Computed values

non-crystalline InGaZnO4 formed by cooling at 270 kelvin per picosecond, Ga atom (bonded to 4 O; 3.38 Å from the defect) at an O vacancy holding one H (charge +1; as H on metal; the missing O was bonded to 1 Ga and 3 Zn; nearest metals Ga at 1.8 Å, Zn at 2.1 Å, Zn at 2.3 Å, Zn at 2.8 Å and Zn at 2.9 Å) / HSE06 on r2SCAN geometries (remark: such values missed their lab check; a learned potential made the glass) / quadrupole interaction constant C_Q of the ⁷¹Ga nucleus -15.2 MHz